First-principles data

| formula | space group | case | theory | remark | result |
|---|---|---|---|---|---|
| outward diffusion of O at the TiN(100) surface | - | 1.4 O atoms/nm², from its most stable site up to 2.15 Å deep to that on the surface | RPBE + harmonic transition-state theory on rescaled rev-vdW-DF2 geometries and vibrations | not checked against measurements; a host atom moved far off its site | log10 of the rate constant in s⁻¹ (200 °C) 13.0; log10 of the rate constant in s⁻¹ (300 °C) 13.0; log10 of the rate constant in s⁻¹ (400 °C) 13.0 |
| 2H-MoS2:Si (P63/mmc, [Si] = 7.7×10²⁰ cm⁻³, 2.08% of S sites) | - | layered bulk crystal, periodic neutral dopants, pristine r2SCAN+rVV10 cell, no SOC | LAK on r2SCAN+rVV10 geometries | not checked against measurements | energy of the conduction valley at K relative to the band edge (undoped host) 0.039 eV; change on doping in the energy of the conduction valley at K relative to the band edge 0.030 eV |
| gas-phase dissociative ionization e⁻ + Hf(allyl)(NMe2)3 → Hf(allyl)(NMe2)2⁺ + NMe2 + 2 e⁻ | - | - | PBE0-D3(BJ)//ωB97X-D3(BJ) | not checked against measurements | thermochemical threshold energy at 0 K 8.76 eV |
| CuAl2 (copper dialuminide) | I4/mcm | randomly placed Mo atoms on Al sites, 18% of Al sites, equivalent to 11.9 per 100 total lattice sites | r2SCAN on PBEsol geometries | a cell changed shape, which a film might not allow | density of states at the Fermi level 0.39 states/(eV atom) |
| the reactant complex of the gas-phase protolysis SiH3N(CH3)2 + CH3C(O)OH → SiH2(N(CH3)2)(OC(CH3)(O)) + H2 | - | singlet | ωB97M-V//ωB97X-D3(BJ) | not checked against measurements | enthalpy at 298 K relative to the separated reactants -37.1 kJ/mol |
| the gas-phase insertion SiH(CH3)3 + SiF2 → CH3Si(CH3)2SiHF2 | - | - | transition-state theory with Eckart tunneling on ωB97M-V//ωB97X-D3(BJ) | this method missed its lab check on rates; may be far slower at low pressure | log10 of the rate constant in cm³ molecule⁻¹ s⁻¹ (100 °C, high-pressure limit) -28.7; log10 of the rate constant in cm³ molecule⁻¹ s⁻¹ (200 °C, high-pressure limit) -25.6; log10 of the rate constant in cm³ molecule⁻¹ s⁻¹ (300 °C, high-pressure limit) -23.6; log10 of the rate constant in cm³ molecule⁻¹ s⁻¹ (400 °C, high-pressure limit) -22.1 |
| low quartz (silica) | - | arsenic-zirconium pair (As_Si–Zr_Si), overall spin moment 0 μB when the defect charge is +1, 1 μB when it is 0 | r²SCAN | one charge is never the lowest (negative U) | mass-weighted displacement ΔQ between the charge states (+1/0) 7.60 amu^½ Å; largest displacement of an atom between the charge states (+1/0) 0.74 Å |
| WOCl3 adsorbed on Si-terminated tetragonal WSi2(112) precovered with 14.5 Si per nm² | - | 1.24 nm² cell | rev-vdW-DF2 | this method missed its lab check on clean surfaces; the surface itself rearranges; the layer rearranges into a lower form than its reference; an adsorbed state may be short-lived; the search may have missed a lower arrangement of the layer | change in adsorption energy from the clean surface (positive if weaker) 0.45 eV |
| bare a-Al2O3 surface | - | Al atom (bonded to 3 Cl, and to 2 O of the surface) of intact adsorbed AlCl3, adsorbed at an areal density of 0.90/nm² | HSE06 ΔSCF on r2SCAN+rVV10 geometries | not checked against measurements; one small patch, and a learned potential made the glass; partly dissociated, with a bond stretched by over 18%; a bond of the surface opens | core-level Al 2p3/2 binding-energy shift (relative to Al bonded to 3 Cl in gaseous AlCl3) -1.49 eV |
| the reactant complex of the gas-phase ligand exchange AlH2(CH3) + BH3 → AlH3 + BH2CH3 | - | singlet | ωB97X-D3(BJ) | - | entropy at 298 K and 1 bar relative to the separated reactants -144.1 J/(mol K); Al-B distance (additional bond between the two reactants) 2.17 Å; Al-B Mayer bond order (additional bond between the two reactants) 0.38; H-B distance (additional bond between the two reactants) 1.28 Å; H-B Mayer bond order (additional bond between the two reactants) 0.54; total Hirshfeld charge on the first reactant's atoms 0.20 e |
| hydroxylated β-Ga2O3(010) (5.8 nm⁻² terminal OH, 5.8 nm⁻² bridging OH) | - | etch step *Ga + *OH + HI(g) → *Ga-I + H2O(g) (HI turning OH into H2O), 1.37 nm² slab model | RPBE//r2SCAN+rVV10 | not checked against measurements; a better way to the gas may need less | desorption energy of the gaseous product 0.57 eV |
| Pt2Al3 | P-3m1 | free-standing 0.97 nm diameter [0001] nanowire, 24 atoms per repeat, as Al14Pt10 | PBEsol + non-self-consistent spin-orbit coupling on rescaled r2SCAN geometries | - | density of states at the Fermi level 0.413 states/(eV atom) |